Simulation summary

Crystal  Space group  System  Functional  Remark  Tensile modulus at low strain [GPa]
BAs  F4̄3m  compressive loading in the [111] direction, uniaxial stress state  DFT (r2SCAN)  -  342
Pt  Fm3̄m  tensile axis ∥ [100], all other σ_ij = 0  DFT (r2SCAN)  a lower, probably false magnetic state was set aside  122
SiC  F4̄3m  tensile axis ∥ [211], all other σ_ij = 0  DFT (r2SCAN)  -  492